Computed values

Q: What does r²SCAN give for Na₄Al₃Si₃O₁₂(NO₃) (Ccc2, no. 37)?
A: The net spin moment is 0.00 μB/atom.

Task: estimate the GGA-PBEsol result for Pb₂YOF₅ (Imm2, no. 44).
Answer: calculated band gap 3.78 eV

Task: estimate the r²SCAN result for lithium metagermanate (Cmc2₁, no. 36) (remark: without LO-TO splitting).
Answer: highest Γ-point phonon frequency 797 1/cm

Task: estimate the r2SCAN+rVV10 result for La₃Ac₃B₂N₇ (Cm, no. 8).
Answer: ρ_calc 8.06 g cm⁻³ and decomposition energy ΔEd (compound minus competing phases) 1 meV/atom